First-principles data

non-crystalline SnO<sub>2</sub>–ZnO–In<sub>2</sub>O<sub>3</sub>–Ga<sub>2</sub>O<sub>3</sub> (60.2 mol% SnO<sub>2</sub>, 26.1 mol% ZnO, 10.2 mol% In<sub>2</sub>O<sub>3</sub>, 3.4 mol% Ga<sub>2</sub>O<sub>3</sub>) by r2SCAN with HSE06's shift (remark: a learned potential made the glass) -> refractive index (633 nm) 2.085